Computed values

crystal, space group, system, method, remark, result
Mg2MnWO6, R3, "neutral point defect V(O), O-rich limit", r2SCAN, -, formation energy 5.88 eV
LiSb2(PO4)3, P21/c, -, r2SCAN+rVV10, -, shear modulus 36 GPa; Young's modulus 88 GPa
Pr3Sn, Pm-3m, -, r2SCAN, 4f moments left out, net magnetic moment 0.00 μB/atom
Ag2SnTeS2, Imm2, (121) surface, r2SCAN+rVV10, may be polar, surface energy 0.46 J/m2
CdAlAsS, R3m, -, r2SCAN+rVV10, -, density 4.33 g/cm³; energy above competing phases -26 meV/atom; cohesive energy 3.54 eV/atom
PdAlSn, F-43m, -, r2SCAN, -, calculated band gap 0.00 eV
Fe2Co4GaSi, R-3m, -, r2SCAN, -, density 8.28 g/cm³; energy above competing phases -8 meV/atom; cohesive energy 4.82 eV/atom; states at Fermi level 0.16 per eV per atom
Li3YPt2, P-3m1, -, r2SCAN, -, formation energy -0.69 eV/atom
Sr5Ti2N6, P-1, -, r2SCAN, -, calculated band gap 1.90 eV
CdBeS2, I-42d, neutral point defect V(Cd), r2SCAN, -, change of the net moment by a vacancy 0.00 μB
Mn2Al3, P4132, -, r2SCAN, -, bulk modulus 85 GPa
Ba3Sr4O7, R-3m, -, r2SCAN, -, mean surface energy of the equilibrium shape 0.485 J/m²; share of the equilibrium shape on its main form of face 100 %; flatness of the equilibrium shape 1; elongation of the equilibrium shape 1.01; sphericity of the equilibrium shape 0.81; formation energy of a 5 nm particle -2.775 eV per atom
TlAgTe, Pnma, -, r2SCAN, -, net magnetic moment 0.00 μB/atom
BaGeTeO6, P312, -, r2SCAN+rVV10, -, shear modulus 51 GPa; Young's modulus 132 GPa
ordered CuGaSe0.5S1.5(101) surface, C2, -, r2SCAN+rVV10, -, surface energy 0.72 J/m2
Ti2AlSi3, Amm2, "(113) surface, slab: large", r2SCAN, -, adsorption energy of H by r2SCAN -0.44 eV
Cu2ZnSiTe3S, P1, -, HSE06, -, formation energy -0.38 eV/atom
AgGe3Te4, Pm, -, r2SCAN+rVV10, -, net magnetic moment 0.00 μB/atom
tetragonal Nb4N3(110) surface, -, -, LDA, -, work function 3.61 eV
Hg3SeS2, Cc, -, r2SCAN, -, net magnetic moment 0.00 μB/atom
Bi4TeS2, R-3m, (01-12) surface, r2SCAN+D4, -, surface energy 0.42 J/m2
Hg7Cd24GaSe32, P-43m, -, r2SCAN+rVV10, -, volume 28.5 Å³/atom
Cu7Ag(111) surface, Fm-3m, -, RPBE, relaxed again to a volume 8% larger than its try's, adsorption energy of H by RPBE -0.13 eV; adsorption energy of OH by RPBE 0.29 eV; adsorption energy of H less that of OH by RPBE -0.42 eV
ordered Mg0.5Hg0.5Se(010) surface, Pmn21, -, "DD-RSH-CAM, as a correction to r2SCAN", -, electron affinity by DD-RSH-CAM 4.75 eV; ionisation energy by DD-RSH-CAM at the most stable face 6.52 eV